Nb3AsP2 [Fdd2], (010) surface, 7.1 Å film | DFT-r2SCAN | average nearest-neighbor distance: 2.475 Å | slab thickness d between the centres of the outermost atoms: 6.070 Å | minimum atomic pair distance r_min: 2.379 Å
MnW3V4(110) surface [P4/mmm, no. 123], 6.4-Å-thick slab | DFT-r2SCAN | average nearest-neighbor distance: 2.529 Å | slab thickness d between the centres of the outermost atoms: 4.328 Å | minimum atomic pair distance r_min: 2.331 Å
Al2Ni(100) surface [I4/mmm, no. 139], 4.0-Å-thick slab | DFT-r2SCAN | average nearest-neighbor distance: 2.347 Å | slab thickness d between the centres of the outermost atoms: 2.727 Å | minimum atomic pair distance r_min: 2.273 Å
AgNiSe3(010) surface [C2/m, no. 12], 5.8-Å-thick slab | DFT-r2SCAN | average nearest-neighbor distance: 2.414 Å | slab thickness d between the centres of the outermost atoms: 4.762 Å | minimum atomic pair distance r_min: 2.322 Å
CuAg2Co2, (001)-oriented film, about 11 Å thick, orientation given in the ordered crystal's axes, with indium in place of the outermost silver | DFT-PBEsol | average nearest-neighbor distance: 2.490 Å | distance between the outermost atomic planes: 10.13 Å | nearest-neighbor distance between a substituted site and the rest of the film: 2.715 Å
layered perovskite potassium tetrafluoronickelate(II), (001) facet, 19.4-Å-thick slab | DFT-HSE06 (remark: not the ground state) | average nearest-neighbor distance: 2.203 Å | slab thickness d between the centres of the outermost atoms: 17.13 Å | minimum atomic pair distance r_min: 1.995 Å
Y2TeS [P63/mmc], (11-20) surface, 10.0 Å film | DFT-r2SCAN | average nearest-neighbor distance: 2.766 Å | slab thickness d between the centres of the outermost atoms: 8.695 Å | minimum atomic pair distance r_min: 2.633 Å
ZrHfSe2Te2 [Pm, no. 6], two-dimensional crystal, 1 monolayer | r2SCAN+D3(BJ) | average nearest-neighbor distance: 2.743 Å | distance between the outermost atomic planes: 3.308 Å | a-axis lattice constant: 3.889 Å | b: 6.729 Å
In2Au6Pd(010) surface [C2/m, no. 12], 8.2-Å-thick slab | DFT-r2SCAN | average nearest-neighbor distance: 2.812 Å | slab thickness d between the centres of the outermost atoms: 6.498 Å | minimum atomic pair distance r_min: 2.679 Å
W2NbSi6(110) surface [I4/mmm, no. 139], 9.1-Å-thick slab | DFT-r2SCAN | average nearest-neighbor distance: 2.552 Å | slab thickness d between the centres of the outermost atoms: 7.022 Å | minimum atomic pair distance r_min: 2.481 Å
Ga3InN2Sb2(11-20) surface [R3m, no. 160], 7.6-Å-thick slab | DFT-r2SCAN | average nearest-neighbor distance: 2.201 Å | slab thickness d between the centres of the outermost atoms: 7.285 Å | minimum atomic pair distance r_min: 1.870 Å
Zn2HgO3(010) surface [Fdd2, no. 43], 15.3-Å-thick slab | DFT-r2SCAN | average nearest-neighbor distance: 1.961 Å | slab thickness d between the centres of the outermost atoms: 13.68 Å | minimum atomic pair distance r_min: 1.851 Å
Mn2NbZr(110) surface [Fm-3m, no. 225], 4.4-Å-thick slab | DFT-r2SCAN | average nearest-neighbor distance: 2.592 Å | slab thickness d between the centres of the outermost atoms: 3.031 Å | minimum atomic pair distance r_min: 2.531 Å
TiCeGe(100) surface [P4/nmm, no. 129], 8.0-Å-thick slab | DFT-PBEsol | average nearest-neighbor distance: 2.725 Å | slab thickness d between the centres of the outermost atoms: 6.414 Å | minimum atomic pair distance r_min: 2.604 Å
Sn2Ru(100) surface [I4/mcm, no. 140], 6.4-Å-thick slab | DFT-r2SCAN | average nearest-neighbor distance: 2.646 Å | slab thickness d between the centres of the outermost atoms: 4.512 Å | minimum atomic pair distance r_min: 2.630 Å
RhAg2Cl6 [R-3, no. 148], two-dimensional crystal, 1 monolayer | r2SCAN+D3(BJ) | average nearest-neighbor distance: 2.415 Å | distance between the outermost atomic planes: 2.724 Å | a-axis lattice constant: 6.496 Å
Al2MnCr(110) surface [P4mm, no. 99], 6.1-Å-thick slab | DFT-r2SCAN | average nearest-neighbor distance: 2.403 Å | slab thickness d between the centres of the outermost atoms: 4.590 Å | minimum atomic pair distance r_min: 2.227 Å
Ru3Pt2Ni [Cm], (010) surface, 5.4 Å film | DFT-PBEsol (remark: doubtful) | average nearest-neighbor distance: 2.510 Å | slab thickness d between the centres of the outermost atoms: 4.030 Å | minimum atomic pair distance r_min: 2.416 Å
Sn4CuAuCo2(10-10) surface [P-3m1, no. 164], 3.5-Å-thick slab | DFT-r2SCAN | average nearest-neighbor distance: 2.602 Å | slab thickness d between the centres of the outermost atoms: 2.318 Å | minimum atomic pair distance r_min: 2.568 Å
B2 uranium antimonide(110) surface, 10.4-Å-thick slab | DFT-PBEsol | average nearest-neighbor distance: 3.129 Å | slab thickness d between the centres of the outermost atoms: 8.238 Å | minimum atomic pair distance r_min: 3.059 Å
Ni2Pd13(100) surface [P-1, no. 2], 9.3-Å-thick slab | DFT-r2SCAN | average nearest-neighbor distance: 2.626 Å | slab thickness d between the centres of the outermost atoms: 8.668 Å | minimum atomic pair distance r_min: 2.521 Å
Cu3Ag4(001) surface [C2/m, no. 12], 22.6-Å-thick slab | DFT-r2SCAN | average nearest-neighbor distance: 2.587 Å | slab thickness d between the centres of the outermost atoms: 21.11 Å | minimum atomic pair distance r_min: 2.475 Å
Hf2Sn3S9Se [Cm], sheet, 2 layers | r2SCAN+D3(BJ) | average nearest-neighbor distance: 2.557 Å | distance between the outermost atomic planes: 9.235 Å | mean layer spacing: 6.019 Å
PdPt2Ca4, (0001)-oriented film, about 8 Å thick, orientation given in the ordered crystal's axes, with magnesium in place of the outermost calcium | DFT-PBEsol | average nearest-neighbor distance: 2.794 Å | distance between the outermost atomic planes: 5.276 Å | nearest-neighbor distance between a substituted site and the rest of the film: 2.638 Å
NiTaSi(10-10) surface [P-62m, no. 189], 21.2-Å-thick slab | DFT-r2SCAN | average nearest-neighbor distance: 2.411 Å | slab thickness d between the centres of the outermost atoms: 20.07 Å | minimum atomic pair distance r_min: 2.306 Å
Au5Ag2Al [Pbam], (100) surface, 14.0 Å film | DFT-PBEsol | average nearest-neighbor distance: 2.674 Å | slab thickness d between the centres of the outermost atoms: 13.17 Å | minimum atomic pair distance r_min: 2.579 Å
GaNi2Y(11-20) surface [P6_3/mmc, no. 194], 10.2-Å-thick slab | DFT-r2SCAN | average nearest-neighbor distance: 2.494 Å | slab thickness d between the centres of the outermost atoms: 8.132 Å | minimum atomic pair distance r_min: 2.365 Å
IrGe2(110) surface [Fm-3m, no. 225], 16.7-Å-thick slab | DFT-r2SCAN | average nearest-neighbor distance: 2.527 Å | slab thickness d between the centres of the outermost atoms: 14.49 Å | minimum atomic pair distance r_min: 2.501 Å
BiAu2Mg(110) surface [P4/mmm, no. 123], 9.7-Å-thick slab | DFT-r2SCAN | average nearest-neighbor distance: 2.857 Å | slab thickness d between the centres of the outermost atoms: 7.468 Å | minimum atomic pair distance r_min: 2.762 Å
Zn3Be2SSe4(100) surface [I-4m2, no. 119], 5.7-Å-thick slab | DFT-HSE06 | average nearest-neighbor distance: 2.275 Å | slab thickness d between the centres of the outermost atoms: 4.292 Å | minimum atomic pair distance r_min: 2.052 Å
Rb3As2(110) surface [C2/c, no. 15], 18.9-Å-thick slab | DFT-r2SCAN | average nearest-neighbor distance: 3.062 Å | slab thickness d between the centres of the outermost atoms: 16.97 Å | minimum atomic pair distance r_min: 2.367 Å
Mo6TaTi2(100) surface [C2/m, no. 12], 7.7-Å-thick slab | DFT-r2SCAN | average nearest-neighbor distance: 2.594 Å | slab thickness d between the centres of the outermost atoms: 6.182 Å | minimum atomic pair distance r_min: 2.516 Å